First-principles data

Formula, Symmetry, System, Theory, Remark, Formation energy with Fermi level in mid gap [eV], Most stable charge with Fermi level in mid gap [e]
Cu2O, "Pn-3m, #224", "As_O, Δμi = 0 for all elements, relative to the elemental phases", r2SCAN with HSE06 band edges, not converged with the cell's size; not checked against measurements, 3.13, 0.00